{"formula": "Ba3SrNb2O9 (barium strontium niobium oxide)", "sg": "P63/mmc", "xc": "RPBE", "computed minimum direct energy gap [eV]": 3.495}
{"formula": "VZnO2S", "sg": "P4/mmm", "xc": "GGA-PBE", "remark": "doubtful", "DOS spin polarization near E_F [%]": 56.39}
{"formula": "SnGe (tin germanide)", "sg": "Imm2", "xc": "GGA-PBE", "volume [Å^3/atom]": 30.1}
{"formula": "NbW2ReSe8 (niobium tungsten rhenium selenide)", "sg": "Pmm2", "xc": "rev-vdW-DF2", "computed minimum direct energy gap [eV]": 0.991}
{"formula": "InGaAlP3 (indium gallium aluminum phosphide)", "sg": "P3m1", "xc": "PET-MAD-S 1.6 (machine-learned potential)", "Voigt–Reuss–Hill shear modulus [GPa]": 40.01, "aggregate Young's modulus Y (VRH) [GPa]": 101.6, "c11 [GPa]": 133.7, "c12 [GPa]": 46.15, "c13 [GPa]": 38.25, "c33 [GPa]": 149.1}
{"formula": "α-GeTe", "sg": "R3m", "case": "-1.6% biaxial strain in the (0001) plane", "xc": "GGA-PBEsol", "unit-cell edge length a [Å]": 4.096, "c [Å]": 10.64, "crystal density [g/cm^3]": 6.450, "⟨d_NN⟩ [Å]": 2.807, "shortest Ge–X distance (X in the first shell) [Å]": 2.807, "largest Ge–ligand distance in the first coordination shell [Å]": 3.121, "experiment": "unstrained GeTe (R3m): density 6.19 g/cm³ (298 K); unstrained GeTe (rhombohedral, R3m): a = 4.17, c = 10.66 Å"}
{"formula": "intermetallic YBi2", "sg": "Cmce", "xc": "PET-MAD-S 1.6 (machine-learned potential)", "volume [Å^3/atom]": 30.5}
{"formula": "EuTiO3 (europium titanium oxide)", "sg": "Pm-3m", "xc": "GGA-PBE", "maximum spin magnetic moment on a single atom [μB]": 6.497}
{"formula": "InGaO3 (indium gallium oxide)", "sg": "R3c", "case": "+2% (10-10) biaxial strain, out-of-plane dimension fixed", "xc": "GGA-PBEsol", "⟨d_NN⟩ [Å]": 1.995, "shortest In–X distance (X in the first shell) [Å]": 2.137, "largest In–ligand distance in the first coordination shell [Å]": 2.270}
{"formula": "SbTaBi2I2", "sg": "P-6m2", "xc": "PBE+D3(BJ)", "DOS near E_F (about ±0.2 eV) [states/eV per atom]": 0.688}
{"formula": "W4SeS7", "sg": "R3m", "case": "+0.5% biaxial strain in the (0001) plane", "xc": "PBE+D3(BJ)", "volume [Å^3/atom]": 17.8}
{"formula": "demicheleite-(I) (BiSI)", "sg": "Pnma", "case": "-4.5% uniaxial strain along [100], other dimensions held", "xc": "rev-vdW-DF2", "hole effective mass (harmonic mean over directions) [mₑ]": 0.995, "strain energy per atom [meV per atom]": 8.664, "uniaxial normal stress (compression negative) [GPa]": -2.122}